First-principles data

SrLaNi8B2 in P6/mmm
functional: r²SCAN
L* (CIELAB colour): 81
a* value: -4
CIELAB yellow-blue coordinate b*: 7
C*_ab: 8